## gas-phase negative ion formation via e⁻ + ReOCl2 → ReOCl + Cl⁻
CCSD(T)//ωB97X-D3(BJ) results
remark: not checked against measurements; some of this molecule's thresholds have a large triples correction
thermodynamic threshold energy at 0 K: 0.73 eV

## gas-phase negative ion formation via e⁻ + GaH2F → GaHF + H⁻
B2GP-PLYP-D3(BJ)//ωB97X-D3(BJ) results
remark: not checked against measurements
thermodynamic threshold energy at 0 K: 2.76 eV

## gas-phase dissociative ionization e⁻ + SiH(NMe2)2 → SiH(NMe2) + NMe2⁺ + 2 e⁻
CCSD(T)//ωB97X-D3(BJ) results
remark: not checked against measurements; a ground state's spin is unsure; the ion is taken intact, though it has a lower isomer
thermodynamic threshold energy at 0 K: 11.13 eV

## gas-phase dissociative ionization e⁻ + RhCp(NMe3) → RhCp + NMe3⁺ + 2 e⁻
PBE0-D3(BJ)//ωB97X-D3(BJ) results
remark: not checked against measurements
thermodynamic threshold energy at 0 K: 8.69 eV